CoFe7 (Pmmm) by r²SCAN => bulk modulus B_0 181 GPa
Al3In2P3S3 (Pmm2) by N12 => volume per atom 23 Å3/atom
CsKH2Br4 (I422) by PBEsol => enthalpy of formation -1.2 eV per atom
CaGe4O9 (C2), +1% biaxial strain in the (010) plane by r²SCAN => volume per atom 12 Å3/atom
Ba3Sc4O9 (R-3), -2% biaxial strain in the (0001) plane by r²SCAN => volume per atom 14 Å3/atom
1T-platinum diselenide, [1-100]–[11-20] shear strain: +1.8% by LDA => theoretical band-gap energy 0.0 eV; vs lab value: PtSe2 (1T, P-3m1): band gap 0.62 eV (film, bilayer, scanning tunneling spectroscopy)
As3B2Ga (P6_3mc), +1% equibiaxial strain in (0001) by PET-OMat-S (machine-learned potential) => volume per atom 17 Å3/atom
GeO8Zr3 (I-42m), -1.6% axial strain in the [001] direction by HSE06 => theoretical band-gap energy 5.7 eV
AuNb8 (I4/mmm), +1% equibiaxial strain in (001) by HSE06 => volume per atom 18 Å3/atom
CaCd (Pnma), lattice parameters set to CaZn values by r²SCAN => density of states within about 0.2 eV of the Fermi energy 0.712 states/eV per atom
Nb5Se2 (I4/mmm) by mBEEF (remark: doubtful) => density of states within about 0.2 eV of the Fermi energy 0.752 states/eV per atom
In2Ti5 (C2/m), under uniaxial strain of -3% in the [001] direction, other dimensions fixed by vdW-DF-C09 => density of states within about 0.2 eV of the Fermi energy 1.026 states/eV per atom
B2 CuPd (Pm-3m) by r²SCAN => mean Fermi speed 3.302 10⁵ m/s
Hg2Mg3S4Se (R3m), +1.5% shear strain between [11-20] and [0001] by SCAN+rVV10 => average electron effective mass 0.14 m_0
GeSi13 (Cm), +1.6% axial strain in the [010] direction by r²SCAN => distance from Ge to its farthest first-shell neighbor 2.400 Å, average strain perpendicular to the loading direction -0.320 %
AlGa2N2P (P6_3mc) by rev-vdW-DF2 => density of states within about 0.4 eV of the Fermi energy 0.069 states/eV per atom
Al2As7Ga5InSb (Pm), -0.5% axial strain in the [001] direction by r²SCAN => distance from Ga to its farthest first-shell neighbor 2.507 Å, average strain perpendicular to the loading direction 0.099 %
O6SnTa2 (C2/c), -2% axial strain in the [010] direction by DD-r2SCANH => theoretical band-gap energy 3.5 eV
Mo2NO5Sr2 (P4/mmm) by MACE-MPA-0 (machine-learned potential) => C44 58.34 GPa, Poisson's ratio (Hill) 0.319, isotropic aggregate V_P 6.310 km/s, v_t (polycrystal) 3.256 km/s, Debye temperature derived from elastic moduli 456.8 K
F6NaRbRu (P312) by PBEsol => bulk modulus B_0 22 GPa
lithium hexahydridoplatinate(IV) (Li2PtH6) (Fm-3m), +2% axial strain in the [110] direction by DD-RSH-CAM => theoretical minimum direct band gap 6.324 eV
Pd2Te3 (R-3) by LAK => density of states within about 0.2 eV of the Fermi energy 0.480 states/eV per atom
Au4Cd3Hf2 (P-3m1) by PBEsol => enthalpy of formation -0.3 eV per atom
InS3Y4 (I4/mmm) by HSEsol => density of states within about 0.2 eV of the Fermi energy 0.222 states/eV per atom, shear modulus (VRH average) 52.32 GPa, isotropic Young's modulus in the Voigt–Reuss–Hill (VRH) scheme 130.1 GPa, C11 204.3 GPa, C12 24.91 GPa, C13 22.15 GPa
LaYPt4Ni6 (Immm), spins ferromagnetic by HSE06 => density of states within about 0.4 eV of the Fermi energy 0.315 states/eV per atom, spin polarization near E_F -23.35 %, largest atomic spin magnetic moment 0.964 μ_B
Ta4AlW5 (P4/mmm), +1.2% biaxial strain in the (100) plane by r²SCAN => density of states within about 0.2 eV of the Fermi energy 0.702 states/eV per atom, elastic strain energy 5.245 meV/atom, average in-plane stress (σ_xx + σ_yy)/2 (tensile > 0) 4.095 GPa
CuAl2O4 (P-42m) by PBEsol (remark: without LO-TO splitting) => highest Γ-point phonon frequency 741 1/cm
BaPb (P6_3/mmc) by SCAN => theoretical band-gap energy 0.0 eV
AgAl8IrNi6 (Cmmm) by WC => density of states within about 0.4 eV of the Fermi energy 0.397 states/eV per atom
Co5NbTi4 (P4/mmm), external pressure of 16 GPa by WC (remark: doubtful) => net spin moment 0.1 Bohr magnetons per atom
IrTi2 (Fd-3m) by SevenNet-l3i5 (machine-learned potential) (remark: without LO-TO splitting) => highest Γ-point phonon frequency 263 1/cm
Au5Mn (Pmmn) by SevenNet-0 (machine-learned potential) => enthalpy of formation -0.1 eV per atom